Simulation summary

Calculations on Ti5Co6In (P-3m1) with r2SCAN, with independent particles yield a film k at 365 nm of 3.55 and a real part of the film's complex refractive index at 365 nm of 3.18.

Calculations on ThCo2Ge2 (I4/mmm) with r2SCAN, with independent particles yield a film k at 365 nm of 2.12 and a real part of the film's complex refractive index at 365 nm of 3.04.

With r2SCAN, with independent particles, we obtain for YCu3 (Cmcm) a film k at 365 nm of 2.50 and a real part of the film's complex refractive index at 365 nm of 1.88.

With r2SCAN, with independent particles, we obtain for monoclinic Cr3Se4 (C2/m) a film k at 365 nm of 1.44 and a real part of the film's complex refractive index at 365 nm of 2.88.

With r2SCAN+U, with independent particles, we obtain for Bi2FeO6 (P321) a film k at 365 nm of 1.05 and a real part of the film's complex refractive index at 365 nm of 2.27.

Calculations on Ti4CN3 (R-3m) with r2SCAN, with independent particles yield a film k at 365 nm of 1.41 and a real part of the film's complex refractive index at 365 nm of 2.75.

Calculations on TiV15O24 (P1) with r2SCAN+U with the gap of HSE06, with independent particles yield a film k at 365 nm of 0.41 and a real part of the film's complex refractive index at 365 nm of 2.15.

Calculations on Y12Co6Al (Im-3) with r2SCAN, with independent particles yield a film k at 365 nm of 2.61 and a real part of the film's complex refractive index at 365 nm of 1.82.

With r2SCAN with the gap of HSE06, with independent particles, we obtain for MgTa2O6 (P42/mnm) a film k at 365 nm of 0.00 and a real part of the film's complex refractive index at 365 nm of 2.26.

With r2SCAN, with independent particles, we obtain for Sc5AsTe5 (C2/m) a film k at 365 nm of 1.77 and a real part of the film's complex refractive index at 365 nm of 2.76.

With r2SCAN, with independent particles, we obtain for Nb3B3C (Cmcm) a film k at 365 nm of 2.59 and a real part of the film's complex refractive index at 365 nm of 2.42.

Calculations on Sc6Al2O (Fm-3m) with r2SCAN, with independent particles yield a film k at 365 nm of 1.83 and a real part of the film's complex refractive index at 365 nm of 1.86.

Calculations on Mn2Ir (Cmcm) with r2SCAN, with independent particles yield a film k at 365 nm of 3.56 and a real part of the film's complex refractive index at 365 nm of 2.85.

Calculations on Sc3Sb2Te (Immm) with r2SCAN+rVV10, with independent particles yield a film k at 365 nm of 2.10 and a real part of the film's complex refractive index at 365 nm of 2.80.

Calculations on FeRh5Ga4 (P4/mmm) with r2SCAN, with independent particles yield a film k at 365 nm of 2.74 and a real part of the film's complex refractive index at 365 nm of 2.55.

With r2SCAN with the gap of HSE06, with independent particles, we obtain for GaCrTeO6 (P4_2nm) a film k at 365 nm of 0.00 and a real part of the film's complex refractive index at 365 nm of 2.11.

With r2SCAN+U with the gap of HSE06, with independent particles, we obtain for murdochite-type Ni6MnO8 (Fm-3m) a film k at 365 nm of 0.00 and a real part of the film's complex refractive index at 365 nm of 2.56.

With r2SCAN, with independent particles, we obtain for ScZrRu2 (Fm-3m) a film k at 365 nm of 2.55 and a real part of the film's complex refractive index at 365 nm of 3.84.

Calculations on orthorhombic cupric selenide with r2SCAN, with independent particles yield a film k at 365 nm of 0.65 and a real part of the film's complex refractive index at 365 nm of 2.22.

With r2SCAN+D4, with independent particles, we obtain for platinum ditelluride (P-3m1) a film k at 365 nm of 2.61 and a real part of the film's complex refractive index at 365 nm of 1.50.

Calculations on Hf3ZrO (Cm) with r2SCAN, with independent particles yield a film k at 365 nm of 2.78 and a real part of the film's complex refractive index at 365 nm of 2.15.

With r2SCAN+U with the gap of HSE06, with independent particles, we obtain for Zn2V3O8 (P6_3mc) a film k at 365 nm of 0.30 and a real part of the film's complex refractive index at 365 nm of 2.29.

With r2SCAN, with independent particles, we obtain for HfTa2N (P4/nmm) a film k at 365 nm of 1.95 and a real part of the film's complex refractive index at 365 nm of 2.18.

With r2SCAN, with independent particles, we obtain for Y12Pd6Al (Im-3) a film k at 365 nm of 2.07 and a real part of the film's complex refractive index at 365 nm of 1.71.